Computed values

With optB86b-vdW, we obtain for $\mathrm{Au_{Th}}$[0] in ThAu$_{2}$Al$_{2}$ in P4/nmm, #129 (30-atom cell) a density of states N(E) averaged over approximately E$_{F}$ ± 0.4 eV of 0.446 states/eV per atom.

With DFT-PBEsol, we obtain for $\mathrm{N_{C}}$ (next to 4 Si) in TaSi$_{2}$C$_{2}$Sn in Imm2, #44 (25% N) a density of states N(E) averaged over approximately E$_{F}$ ± 0.4 eV of 0.206 states/eV per atom.

With LAK, we obtain for $\mathrm{Sc_{Ta}}$ (site 2 of 2) in TiTaNbC$_{3}$ in P$\bar{3}$m1, #164 (25% Sc) a density of states N(E) averaged over approximately E$_{F}$ ± 0.4 eV of 0.260 states/eV per atom.

Calculations on $\mathrm{Va_{Hf}}$[0] in Hf$_{3}$SnSe$_{8}$ in P$\bar{3}$m1, #164 (36-atom cell) with optB88-vdW yield a density of states N(E) averaged over approximately E$_{F}$ ± 0.4 eV of 0.426 states/eV per atom.

With rev-vdW-DF2, we obtain for Ge7Si in R3 a density of states N(E) averaged over approximately E$_{F}$ ± 0.4 eV of 0.191 states/eV per atom.

With DFT (LDA), we obtain for $\mathrm{Hg_{Ga}}$ in In$_{2}$GaAs$_{2}$Sb in P3m1, #156 (1 in 4) a density of states N(E) averaged over approximately E$_{F}$ ± 0.4 eV of 0.140 states/eV per atom.

Calculations on TaRu$_{3}$ in Pm$\bar{3}$m, #221 with DFT-r2SCAN yield a density of states N(E) averaged over approximately E$_{F}$ ± 0.4 eV of 1.053 states/eV per atom.

Calculations on Ga substituting for Si (site 3 of 7) in Si7CGe6 in Cm (7.14% Ga) with DFT-PBE yield a density of states N(E) averaged over approximately E$_{F}$ ± 0.4 eV of 0.134 states/eV per atom.

Calculations on NiCoO2 in R-3m with DFT (LDA) yield a density of states N(E) averaged over approximately E$_{F}$ ± 0.4 eV of 0.701 states/eV per atom.

Calculations on Ca$_{4}$InBi in P4mm, #99 with WC (remark: doubtful) yield a density of states N(E) averaged over approximately E$_{F}$ ± 0.4 eV of 0.686 states/eV per atom.

With DFT-PBEsol, we obtain for a neutral S vacancy in Pt3S2Se4 in C2/m (27-atom cell) a density of states N(E) averaged over approximately E$_{F}$ ± 0.4 eV of 0.297 states/eV per atom.

With DFT-PBE, we obtain for LuLaPt2Bi2 in R3m a density of states N(E) averaged over approximately E$_{F}$ ± 0.4 eV of 0.105 states/eV per atom.

With DFT (LDA), we obtain for $\mathrm{Cr_{Zr}}$[0] in HfZrCrN$_{3}$ in P3m1, #156 (24-atom cell) a density of states N(E) averaged over approximately E$_{F}$ ± 0.4 eV of 0.387 states/eV per atom, a spin polarization around the Fermi energy of 5.61 %, a M$_{tot}$ per cell of 11.22 Bohr magnetons and a largest atomic spin magnetic moment of 2.465 Bohr magnetons.

Calculations on Pd substituting for Ag in Ag in Fm-3m (1 in 27) with PW91 (remark: doubtful) yield a density of states N(E) averaged over approximately E$_{F}$ ± 0.4 eV of 0.238 states/eV per atom.

With PBE+D3(BJ), we obtain for Cr substituting for Nb in NbWS4 in P-6m2 (1 in 4) a density of states N(E) averaged over approximately E$_{F}$ ± 0.4 eV of 0.301 states/eV per atom, a spin polarization around the Fermi energy of -20.70 %, a M$_{tot}$ per cell of 0.788 Bohr magnetons and a largest atomic spin magnetic moment of 0.916 Bohr magnetons.

With DFT-r2SCAN, we obtain for Ru$_{2}$Ir$_{5}$Co$_{5}$ in P3m1, #156 a density of states N(E) averaged over approximately E$_{F}$ ± 0.4 eV of 0.984 states/eV per atom, a spin polarization around the Fermi energy of -6.97 % and a largest atomic spin magnetic moment of 2.087 Bohr magnetons.